Calculations on the association complex formed by HfH<sub>3</sub>I and BH<sub>3</sub> in the gas phase before they exchange ligands to yield HfH<sub>4</sub> and BH<sub>2</sub>I (spin-zero state) with ωB97X-D3(BJ) yield a H-B Mayer bond order (additional bond between the two reactants) of 0.67 and a total Hirshfeld charge on the first reactant's atoms of 0.13 e.